trirutile Ta2VO6, magnetic moments reversed on every other (001) plane
functional: r²SCAN0
remark: doubtful: it includes the strain energy of another functional's geometry
energy relative to the ferromagnetically initialized configuration: 51.24 meV per V atom

ordered Sn0.75Ge0.25Se (space group P4/mmm, no. 123)
functional: DFT (PBEsol)
calculated energy band gap: 0.00 eV

delta-Al3Pd2 (space group P-3m1, no. 164)
functional: DFT (PBE)
enthalpy of formation: -0.76 eV atom⁻¹

NaLiTa2O6 (space group Pmm2)
functional: HSE06@PBE
calculated energy band gap: 4.07 eV

RuNbN2 (space group P3m1), at 6 GPa
functional: DFT (PBE)
lattice parameter a: 3.254 angstrom
length of lattice vector c: 5.354 angstrom
crystallographic density D_x: 7.506 g/cm^3
⟨d_NN⟩: 1.975 angstrom

Sc3TiN4 (space group Pm-3m, no. 221), (110) biaxial strain, ε = +0.75%
functional: DFT (PBE)
crystallographic density D_x: 4.469 g/cm^3
⟨d_NN⟩: 2.226 angstrom
distance from scandium to the closest atom in its first coordination shell: 2.226 angstrom
distance from Sc to its farthest first-shell neighbor: 2.238 angstrom
strain along the (110) plane normal: -0.346 %

CuPt-ordered GaAs0.5Sb0.5 (space group R3m, no. 160), ε_[0001] = -3%, uniaxial
functional: r2SCAN meta-GGA
avg. transverse strain ε_T: 0.629 %

ordered Si0.5Ge0.5 (space group P2/c, no. 13), (001) biaxial strain, ε = +1.5%
functional: DFT (PBE)
volume: 17.7 A^3/atom

La3V3Tl2C2 (space group P-4m2, no. 115)
functional: DFT (PBEsol)
magnetic moment: 0.55 μB/atom

BiSbSe3, 2D sheet
functional: DFT (PBEsol)
calculated energy band gap: 0.61 eV

SnCdSSe (space group R3m), on the lattice of SnGeSSe
functional: DFT (PBEsol)
⟨d_NN⟩: 2.783 angstrom
average Cd-site bond length (6 nearest neighbors): 2.772 angstrom

gallium telluride, 2D sheet
functional: DFT (PBEsol)
hole effective mass (harmonic mean over directions): 2.195 m0
average in-plane Young's modulus of the sheet: 58.93 N/m

PZT 50/50 (space group Pmm2, no. 25), ε_[001] = -2%, uniaxial
functional: DFT (PBE)
E_strain: 0.564 meV/atom
uniaxial stress (+ tensile, − compressive): -0.541 GPa

ZrTi6N7 (space group C2/m), +1.6% biaxial strain in the (001) plane
functional: PET-OMAD-S (machine-learned potential)
volume: 9.9 A^3/atom

RbLiMgF4 (space group P4/mmm, no. 123), under 8 GPa
functional: DFT (PBEsol)
remark: doubtful
hole effective mass (harmonic mean over directions): 2.286 m0

ZrSn3S8 (space group R-3m), +1.6% uniaxial strain along [0001], other dimensions held
functional: PET-OMat-S (machine-learned potential)
E_strain: 1.387 meV/atom
uniaxial stress (+ tensile, − compressive): 1.132 GPa

manganese(II,III) oxide (space group Fdd2, no. 43), ε_[001] = -1.6%, uniaxial
functional: PET-OMat-S (machine-learned potential)
remark: doubtful
E_strain: 0.705 meV/atom
uniaxial stress (+ tensile, − compressive): -1.046 GPa

ordered Si0.25Ge0.75C (space group P-43m, no. 215), ε_[001] = +2%, uniaxial
functional: GFN1-xTB (tight binding)
E_strain: 3.280 meV/atom
uniaxial stress (+ tensile, − compressive): 4.394 GPa

GdCoNi4 (space group Cmmm, no. 65), ε_[100] = +0.5%, uniaxial
functional: DFT (PBEsol)
magnetic moment: 1.61 μB/atom

Ta2W2TiC5 (space group I4/mmm, no. 139)
functional: DFT (PBEsol)
DOS near E_F (about ±0.2 eV): 0.366 states/eV per atom

neodymium(III) selenide (space group P-3m1, no. 164)
functional: SevenNet-0 (machine-learned potential)
remark: without LO-TO splitting
highest phonon wavenumber at q = 0 (without LO–TO splitting): 164 cm-1

SnGe2Si3N8 (space group Pm), +2.4% biaxial strain in the (001) plane
functional: DFT (PBEsol)
remark: doubtful
hole effective mass (harmonic mean over directions): 1.405 m0
E_strain: 9.347 meV/atom

PtCo5Pd2 (space group P3m1, no. 156)
functional: MACE-MPA-0 (machine-learned potential)
bulk elastic modulus: 196 GPa

PtCdSb3 (space group I4mm, no. 107)
functional: r²SCAN+SOC
DOS near E_F (about ±0.2 eV): 0.481 states/eV per atom